As measured, Cu3SbSe4 (I-42m) has a = 5.654, c = 11.256 Å (298 K) and a density of 6 g/cm³ (298 K, pycnometric). Calculations on Cu$_{3}$SbSe$_{4}$ (space group I$\bar{4}$2m, #121) with DFT (r2SCAN) yield a cell length a of 5.664 Å, a unit-cell parameter c of 11.29 Å, a crystallographic density D$_{x}$ of 5.761 g/cc and a mean distance to the closest neighbouring atom of 2.426 Å.
Calculations on full-Heusler LiRh$_{2}$Si with DFT (PBEsol) yield an average DOS within approximately ±0.2 eV of the Fermi level of 0.236 states/eV per atom and an average Fermi velocity of 9.092 10⁵ m/s.
Calculations on Ga$_{7}$N$_{2}$P$_{4}$As (space group R3m, #160) with DFT (PBEsol) yield a C$_{44}$ of 46.46 GPa, a Poisson's ratio from the Hill-averaged bulk and shear moduli of 0.279, a Vickers hardness predicted by an empirical model of 7.282 GPa, a speed of sound (longitudinal, polycrystalline) of 5.758 km/s, a transverse acoustic velocity v$_{T}$ in polycrystalline form of 3.188 km/s and a Debye temperature from elastic constants of 404.5 K.
With hybrid DFT (HSE06), we obtain for CaAlGeH (space group P3m1, #156) a calculated E$_{g}$^dir of 1.820 eV and an orientationally averaged effective hole mass (harmonic average) of 0.393 m0.
With PET-OMat-S (machine-learned potential), we obtain for CuAgCdSnSe4 (space group I-4) a C$_{44}$ of 22.62 GPa, a Poisson's ratio from the Hill-averaged bulk and shear moduli of 0.352, a speed of sound (longitudinal, polycrystalline) of 3.556 km/s, a transverse acoustic velocity v$_{T}$ in polycrystalline form of 1.699 km/s and a Debye temperature from elastic constants of 189.5 K.
Calculations on ScAlN2 (space group P3m1) (-2.4% biaxial strain in the (0001) plane) with hybrid DFT (HSE06) yield a calculated E$_{g}$ of 4.1 eV.
Calculations on InAl$_{3}$BN$_{5}$ (space group R3m, #160) with DFT (r2SCAN) yield an atomic volume of 11 Å^3/atom.
Calculations on magnesium indium sulfide (space group P$\bar{4}$2m, #111) (lattice fixed to that of MgIn$_{2}$Se$_{4}$) with DFT (r2SCAN) yield a calculated E$_{g}$ of 1.8 eV.